DFT results

antipolar Pbca phase of ZrO$_2$ with La substituted on 6.25% of the cation sites and 1.56% of the O sites vacant for charge compensation, Zr$_{30}$La$_2$O$_{63}$ SQS supercell, one configuration, matched to the polar phase's (111) plane at -2% biaxial strain, own lowest-energy orientation
functional: r2SCAN+rVV10
La effective coordination number: 6.4
average bond length l$_{av}$ of La: 2.369 Å
Zr effective coordination number: 6.7
average bond length l$_{av}$ of Zr: 2.134 Å
O effective coordination number: 3.4
average bond length l$_{av}$ of O: 2.138 Å

t-phase HfO$_2$ (P42/nmc) with 12.5 cation % La filled layer by layer into adjacent cation planes stacked along [010] of the polar phase and compensating vacancies at 3.12% of the O positions, supercell of Hf$_{28}$La$_4$O$_{62}$, σ$_{ij}$ = 0 for all components
functional: r2SCAN+rVV10
remark: the tetragonal cell is distorted, and is tetragonal only on average
La effective coordination number: 7.8
average bond length l$_{av}$ of La: 2.450 Å
Hf effective coordination number: 6.7
average bond length l$_{av}$ of Hf: 2.139 Å
O effective coordination number: 3.3
average bond length l$_{av}$ of O: 2.157 Å

polar o-HfO$_2$ co-doped with cation-site La (6.25%) and anion-site H (3.12%), zero stress, one Hf$_{30}$La$_2$O$_{62}$H$_2$ special quasirandom structure (SQS)
functional: r2SCAN+rVV10
La effective coordination number: 7.0
average bond length l$_{av}$ of La: 2.366 Å
Hf effective coordination number: 6.7
average bond length l$_{av}$ of Hf: 2.130 Å
O effective coordination number: 3.4
average bond length l$_{av}$ of O: 2.136 Å

centrosymmetric orthorhombic (Pbcn) HfO$_2$ with La dopants on 6.25% of the metal sites and dopant-compensating vacancies on 1.56% of the O sites, Hf$_{30}$La$_2$O$_{63}$ SQS supercell, one configuration, matched to the polar phase's (001) plane at -3% biaxial strain, own lowest-energy orientation
functional: r2SCAN+rVV10
La effective coordination number: 5.9
average bond length l$_{av}$ of La: 2.369 Å
Hf effective coordination number: 5.7
average bond length l$_{av}$ of Hf: 2.067 Å
O effective coordination number: 2.8
average bond length l$_{av}$ of O: 2.072 Å